Calculated properties

We ran GGA-PBE on 8H-SiC in P63mc (-1.5% biaxial strain in the (0001) plane) and found that its m_h* (harmonic average over directions) is 0.724 m0, its total energy per atom referenced to zero strain is 9.626 meV/atom and its avg. in-plane stress (+ = tension) is -9.232 GPa. Experimentally, unstrained SiC (α, hexagonal, P63mc) has a hole mass of 1 m_e.